Within r2SCAN+rVV10, BaZrN2 [P4/nmm] is found to have a formation energy from the elements of -1.60 eV per atom. Within HSE06, Ba2Ga2O5 [Pbca] is found to have a formation energy from the elements of -2.38 eV per atom. Within r²SCAN, WNiB2 [Amm2] is found to have a formation energy from the elements of -0.24 eV per atom. Within r²SCAN, HfTaN [P4/nmm] is found to have a formation energy from the elements of -1.23 eV per atom. Mn4RhS8 [C2/m] was studied in r²SCAN, where its formation energy from the elements equals -0.80 eV per atom. Experiment gives CrSi (P213) a formation enthalpy of -53.3 kJ/mol, or -0.276 eV/atom (298 K, Knudsen effusion mass spectrometry). Within r²SCAN, FeSi-type CrSi is found to have a formation energy from the elements of -0.17 eV per atom. Within r²SCAN, Gd2ScNbO7 [Imma] is found to have a formation energy from the elements of -3.56 eV per atom. Within r2SCAN+rVV10, Sc4GeTe4 [P4_1] is found to have a formation energy from the elements of -1.34 eV per atom. Cu2ZnGeTe2Se2 [C2] was studied in r2SCAN+rVV10, where its formation energy from the elements equals -0.30 eV per atom. ThHf2Co9 [R-3m] was studied in r²SCAN, where its formation energy from the elements equals -0.16 eV per atom. Within HSE06+D3, In2SnTe [I-42d] is found to have a formation energy from the elements of -0.13 eV per atom. Within HSEsol, HgBeTe2 [I-42d] is found to have a formation energy from the elements of -0.37 eV per atom. CaZrTeO6 [P312] was studied in r²SCAN, where its formation energy from the elements equals -2.51 eV per atom. VAu4 [I4/m] was studied in r²SCAN, where its formation energy from the elements equals -0.09 eV per atom. Within r²SCAN, Ti3GeO8 [C222] is found to have a formation energy from the elements of -2.93 eV per atom. Within PBEsol, beta-NaFeO2-type MgSiN2 is found to have a formation energy from the elements of -1.28 eV per atom. ilmenite KSbO3 was studied in optB86b-vdW, where its formation energy from the elements equals -1.73 eV per atom. Within r2SCAN+U, Ba2Cu3O5 [Cmmm] is found to have a formation energy from the elements of -1.66 eV per atom. BiSb2Te3 [P-3m1] was studied in r2SCAN+D4, where its formation energy from the elements equals -0.16 eV per atom. Within r²SCAN, Cu2PSe3 [Imm2] is found to have a formation energy from the elements of -0.15 eV per atom. Within optB86b-vdW, Li2TaN2F [Pmmn] is found to have a formation energy from the elements of -1.83 eV per atom. Within HSEsol, ZnBeTe2 [I-42d] is found to have a formation energy from the elements of -0.53 eV per atom. Within r²SCAN, ZrNbC2 [R-3m] is found to have a formation energy from the elements of -0.84 eV per atom. Within r2SCAN+U, SrMg6MnO8 [P4/mmm] is found to have a formation energy from the elements of -2.69 eV per atom. Within r²SCAN, Sc3TiO6 [R-3] is found to have a formation energy from the elements of -3.66 eV per atom. Hg2SnSiAs4 [I-4] was studied in r2SCAN+rVV10, where its formation energy from the elements equals -0.04 eV per atom. Ce3CoC4 [P-1] was studied in r²SCAN, where its formation energy from the elements equals -0.31 eV per atom. Within PBEsol, Rb3In2Sb2 [Immm] is found to have a formation energy from the elements of -0.34 eV per atom. Mn2SiB2 [Cmmm] was studied in r²SCAN, where its formation energy from the elements equals -0.30 eV per atom. Within r²SCAN, LiRuO3 [R3c] is found to have a formation energy from the elements of -1.47 eV per atom. Within r²SCAN, SrIn [Fdd2] is found to have a formation energy from the elements of -0.56 eV per atom. Within r2SCANh, SrBe3O4 [P-62c] is found to have a formation energy from the elements of -3.00 eV per atom.